Q: What does RPBE give for the (010) surface of TbMgNi in Cmcm (remark: on the Tb side of (010), C next to Tb, H to Ni and Tb)?
A: The barrier to splitting gaseous CH4 in RPBE is 1.015 eV, the transition-state energy for splitting CH4 in RPBE is 1.01 eV and the energy of CH4's fragments side by side in RPBE is -0.05 eV.